Simulation summary

HSE06-D3(BJ) on r2SCAN+rVV10 geometries predicts that a vdW heterojunction of 1L PtSe2 on 1L GaSe with antiparallel AbbA-AcB stacking order (stacking written from the bottom layer up, anion sites capitalized, lattice mismatch fully accommodated by strain) (remark: not checked against measurements) has an electrostatic potential step Δφ across the slab (vacuum above minus below) of -55.6 mV. r2SCAN meta-GGA gives the coherent twin on (111) whose composition plane is an anion layer in hafnium mononitride (HfN) in No. 225 (remark: not checked against measurements) a fault energy per unit area of 998 mJ/m². non-spin-polarized r2SCAN+rVV10//rev-vdW-DF2 in VASP predicts that SiHCH3* dissociation to SiCH3* + H* at the (110) surface of molybdenum (remark: the same calculation in rev-vdW-DF2 missed its lab check; these minima needn't be the lowest) has a ΔE‡_fwd relative to the local minimum adjoining the TS on the reactant side of 0.144 eV and a reverse activation energy relative to the adjacent product-side local minimum of 0.480 eV. HSE06 hybrid DFT predicts that Ru substituting for Zn in wurtzite zinc(II) oxide (charge +1, spin 5/2, about C3v symmetry, nucleus: O with 4 Zn at 1.97 to 2.01 Å, 3.19 Å from the atom with the most spin) has a ¹⁷O HFC principal value Aii (lowest in magnitude) of -0.08 MHz, a ¹⁷O HFC principal value Aii (second largest in magnitude) of -0.08 MHz, a largest-magnitude principal value of the ¹⁷O hyperfine tensor of -1.29 MHz and a core-polarization contribution to the ¹⁷O isotropic hyperfine coupling constant of 0.06 MHz. r2SCAN on r2SCAN+rVV10 geometries predicts that Y substituting for Hf paired with an O vacancy at the 180° domain wall on (100) in polar orthorhombic (Pca2₁) HfO2 (no sign change of the tetragonal X2⁻ mode, polar layers in register, net charge +1, defect at fractional positions (0, 0, 0) and (0.25, -0.25, -0.25) of the nonpolar parent, O site with CN = 3, wall area 51 Å² per defect, wall migration by the shift-inside path (O stays in its cation tetrahedron)) (remark: not checked against measurements; the wall slides freely from some places; the fixed cell favours places midway through a step; depends on the cell's width; uncorrected for its images' field, which can attract the wall) has an Ea for domain-wall motion past the defect (overall, easy direction) of 0.741 eV and an overall activation energy for the domain wall to cross the defect, harder direction of 0.988 eV. r2SCAN+rVV10//rev-vdW-DF2 gives the surface step CH3NH(ads) → CH2NH(ads) + H(ads) on CsCl-structured RuSi(110) with mixed Ru/Si termination (remark: the same calculation in rev-vdW-DF2 missed its lab check) a forward activation barrier from the adsorbed reactant of 0.87 eV. scalar-relativistic ωB97M-V gives an isolated pair of neutral He and Ar atoms (lowest electronic state found, relative to the separate atoms) (remark: the same calculation in r2SCAN missed its lab check on noble gases' repulsion below 80 eV) an interaction potential at an internuclear distance of 2 Å of 0.613 eV, an interaction potential at an internuclear distance of 2.2 Å of 0.275 eV, an interaction potential at an internuclear distance of 2.4 Å of 0.118 eV, an interaction potential at an internuclear distance of 2.6 Å of 0.048 eV and an interaction potential at an internuclear distance of 2.8 Å of 0.017 eV. r2SCAN meta-GGA predicts that a freestanding 1.85-nm-thick (0001)-oriented thin film of tungsten carbide (WC) in No. 187 (atomic layers: 13, termination: W on both faces) has a DOS at EF of 0.153 states/(eV atom).